Calculated properties

crystal & symmetry & method & result \\
\hline
ordered NbSe$_{0.5}$S$_{0.5}$ & Pmm2, #25 & DFT (PBEsol) & V/N 16.3 A^3/atom \\
Mg$_{2}$TaN$_{3}$ & C2/c, #15 & DFT (LDA) & heat of formation -1.61 eV atom⁻¹ \\